Simulation summary

According to PBE, KInOS (Pmm2) has a mass density of 3.395 g/cm^3, a ⟨dNN⟩ of 2.347 angstrom, a cell parameter a of 3.602 angstrom, a cell length b of 4.062 angstrom, a c of 6.750 angstrom and an average nearest-neighbor distance at the 2-coordinate K site of 2.631 angstrom.

According to PBEsol, TiSi2 (Fm-3m) has a mass density of 3.396 g/cm^3, a ⟨dNN⟩ of 2.547 angstrom, a cell parameter a of 5.882 angstrom and a closest interatomic contact involving titanium of 2.547 angstrom. In experiments on TiSi2 (Fddd), the density is 4.1 g/cm³.